Calculations on Al on Zr's site next to Mg on Zr's site in monoclinic ZrO2 (P21/c) with DFT-r2SCAN yield a binding energy (positive if they attract) (Al_Zr(-1) + Mg_Zr(-2) → Al_Zr–Mg_Zr(-3)) of -0.14 eV. Calculations on a Sc dopant on a Hf site paired with a Li interstitial defect in monoclinic HfO2 (P21/c) with PBE0 (remark: some electrons of Sc_Hf–Li_i(-1) may be the host's own) yield a binding energy (positive if they attract) (Sc_Hf(-1) + Li_i(0) → Sc_Hf–Li_i(-1)) of 0.32 eV. Calculations on an O vacancy paired with an O vacancy in sapphire (Al2O3) with DFT-HSE06 yield a binding energy (positive if they attract) (Fermi level at the valence band's top) of -0.67 eV, a binding energy (positive if they attract) (Fermi level at mid-gap) of 0.62 eV and a binding energy (positive if they attract) (between neutral defects) of 0.37 eV. Calculations on a Ge dopant on a Ga site paired with a N dopant on an O site in β-Ga2O3 with DFT-HSE06 (remark: the host may rearrange around Ge_Ga–N_O(+3)) yield a binding energy (positive if they attract) (Ge_Ga(+1) + N_O(+2) → Ge_Ga–N_O(+3)) of -0.89 eV.